Simulation summary

| Compound | Symmetry | Method | Result |
|---|---|---|---|
| SnPb$_5$C$_2$Ge$_4$ | C2, No. 5 | PBEsol | Sn–neighbour distance averaged over the 4 closest atoms 2.453 Å; Pb–neighbour distance averaged over the 4 closest atoms 2.611 Å |
| GeC$_3$Si$_4$O$_{16}$ | C2, No. 5 | MACE-MPA-0 (machine-learned potential) | compression modulus 40 GPa |